DFT results

Within r²SCAN-D4//ωB97X-D3(BJ), the gas-phase dissociation LaBr2(NH2) → LaBr2 + NH2 (remark: not checked against measurements) is found to have a ΔE_diss(0 K) of 4.05 eV.

the gas-phase dissociation SnEt → Sn + C2H5 was studied in r²SCAN-D4//ωB97X-D3(BJ) (remark: not checked against measurements; an atom's spin-orbit lowering may be too small), where its ΔE_diss(0 K) equals 1.87 eV.

Within B2GP-PLYP-D3(BJ)//ωB97X-D3(BJ), the gas-phase dissociation MoCl5(SH) → MoCl5 + SH (remark: not checked against measurements) is found to have a ΔE_diss(0 K) of 1.16 eV.

the gas-phase dissociation Ge(OH)(acac) → Ge(OH) + acac (acac: acetylacetonato) was studied in r²SCAN-D4//ωB97X-D3(BJ) (remark: not checked against measurements), where its ΔE_diss(0 K) equals 4.05 eV.

the gas-phase dissociation SiMe3(NC4H8) → SiMe2(NC4H8) + CH3 (ligand: pyrrolidino) was studied in ωB97M-V//ωB97X-D3(BJ) (remark: not checked against measurements), where its ΔE_diss(0 K) equals 3.95 eV.

the gas-phase dissociation HfCl2(OMe)2 → HfCl(OMe)2 + Cl was studied in B2GP-PLYP-D3(BJ)//ωB97X-D3(BJ) (remark: not checked against measurements), where its ΔE_diss(0 K) equals 5.36 eV.

Within r²SCAN-D4//ωB97X-D3(BJ), the gas-phase dissociation WF5(NHtBu) → WF5 + NHtBu (remark: not checked against measurements) is found to have a ΔE_diss(0 K) of 3.42 eV.

Within ωB97M-V//ωB97X-D3(BJ), the gas-phase dissociation YCl2 → YCl + Cl (remark: not checked against measurements) is found to have a ΔE_diss(0 K) of 4.86 eV.

Within B2GP-PLYP-D3(BJ)//ωB97X-D3(BJ), the gas-phase dissociation ZrOF → ZrO + F (remark: not checked against measurements; a ground state's spin is unsure) is found to have a ΔE_diss(0 K) of 6.31 eV.

Within CCSD(T)//ωB97X-D3(BJ), the unimolecular decomposition of CoH(CO)2(g) to Co(CO)2(g) and H(g) (remark: not checked against measurements) is found to have a ΔE_diss(0 K) of 1.99 eV.

the unimolecular decomposition of AlCl(NH2)2(g) to Al(NH2)2(g) and Cl(g) was studied in CCSD(T)//ωB97X-D3(BJ) (remark: not checked against measurements), where its ΔE_diss(0 K) equals 5.24 eV.

Within B2GP-PLYP-D3(BJ)//ωB97X-D3(BJ), the unimolecular decomposition of RuH2Cl2(g) to RuHCl2(g) and H(g) (remark: not checked against measurements) is found to have a ΔE_diss(0 K) of 2.43 eV.

the unimolecular decomposition of ZnCl(OCH2CF3)(g) to Zn(OCH2CF3)(g) and Cl(g) was studied in r²SCAN-D4//ωB97X-D3(BJ) (remark: not checked against measurements), where its ΔE_diss(0 K) equals 4.41 eV.

Within B2GP-PLYP-D3(BJ)//ωB97X-D3(BJ), the gas-phase dissociation SiI(NMe2)3 → SiI(NMe2)2 + NMe2 (remark: not checked against measurements) is found to have a ΔE_diss(0 K) of 4.08 eV.

Within r²SCAN-D4//ωB97X-D3(BJ), the gas-phase dissociation NbBr4 → NbBr3 + Br (remark: not checked against measurements) is found to have a ΔE_diss(0 K) of 3.64 eV.

cleavage of the Mo(CO)4(PH3)–CO bond in gas-phase Mo(CO)5(PH3) was studied in PBE0-D3(BJ)//ωB97X-D3(BJ) (remark: not checked against measurements), where its ΔE_diss(0 K) equals 1.77 eV.

the gas-phase dissociation SnMe3(vinyl) → SnMe2(vinyl) + CH3 was studied in r²SCAN-D4//ωB97X-D3(BJ) (remark: not checked against measurements), where its ΔE_diss(0 K) equals 2.65 eV.

Within r²SCAN-D4//ωB97X-D3(BJ), the gas-phase dissociation GeCl3(OEt) → GeCl3 + OEt (remark: not checked against measurements; a structure keeps a stray imaginary mode) is found to have a ΔE_diss(0 K) of 3.35 eV.

the unimolecular decomposition of CoCl2(g) to CoCl(g) and Cl(g) was studied in PBE0-D3(BJ)//ωB97X-D3(BJ) (remark: not checked against measurements), where its ΔE_diss(0 K) equals 4.25 eV.

the gas-phase dissociation Nb(SH)3 → Nb(SH)2 + SH was studied in B2GP-PLYP-D3(BJ)//ωB97X-D3(BJ) (remark: not checked against measurements; the neutral has a lower form), where its ΔE_diss(0 K) equals 3.60 eV.

Within B2GP-PLYP-D3(BJ)//ωB97X-D3(BJ), the gas-phase dissociation nPrSH → C2H5 + CH2SH (parent molecule: 1-propanethiol) (remark: not checked against measurements) is found to have a ΔE_diss(0 K) of 3.40 eV.

Within B2GP-PLYP-D3(BJ)//ωB97X-D3(BJ), homolytic cleavage of the Br–F bond in gaseous BrF (remark: not checked against measurements) is found to have a ΔE_diss(0 K) of 2.39 eV.

the gas-phase dissociation GaH(NMe2) → Ga(NMe2) + H was studied in PBE0-D3(BJ)//ωB97X-D3(BJ) (remark: not checked against measurements), where its ΔE_diss(0 K) equals 1.30 eV.

Within PBE0-D3(BJ)//ωB97X-D3(BJ), the gas-phase dissociation InMe(OH) → In(OH) + CH3 (remark: not checked against measurements) is found to have a ΔE_diss(0 K) of 0.69 eV.

the gas-phase dissociation AgCl(PMe3) → Ag(PMe3) + Cl was studied in B2GP-PLYP-D3(BJ)//ωB97X-D3(BJ) (remark: not checked against measurements), where its ΔE_diss(0 K) equals 4.54 eV.

Within ωB97M-V//ωB97X-D3(BJ), the gas-phase dissociation Si(CH2Ph)(OMe)3 → Si(CH2Ph)(OMe)2 + OCH3 (remark: not checked against measurements) is found to have a ΔE_diss(0 K) of 5.27 eV.

the gas-phase dissociation SnH3(NMe2) → SnH2(NMe2) + H was studied in r²SCAN-D4//ωB97X-D3(BJ) (remark: not checked against measurements), where its ΔE_diss(0 K) equals 2.79 eV.

Within PBE0-D3(BJ)//ωB97X-D3(BJ), cleavage of the In(SH)2–SH bond in gas-phase In(SH)3 (remark: not checked against measurements) is found to have a ΔE_diss(0 K) of 3.00 eV.

the gas-phase dissociation AlF(NH2)2 → AlF(NH2) + NH2 was studied in CCSD(T)//ωB97X-D3(BJ) (remark: not checked against measurements), where its ΔE_diss(0 K) equals 4.61 eV.

the unimolecular decomposition of TaCl3(g) to TaCl2(g) and Cl(g) was studied in ωB97M-V//ωB97X-D3(BJ) (remark: not checked against measurements; a ground state's spin is unsure; spin-contaminated), where its ΔE_diss(0 K) equals 4.96 eV.

Within CCSD(T)//ωB97X-D3(BJ), the unimolecular decomposition of TeI2(g) to TeI(g) and I(g) (remark: not checked against measurements) is found to have a ΔE_diss(0 K) of 1.45 eV.

Within PBE0-D3(BJ)//ωB97X-D3(BJ), the unimolecular decomposition of SnCl2I2(g) to SnCl2I(g) and I(g) (remark: not checked against measurements) is found to have a ΔE_diss(0 K) of 2.34 eV.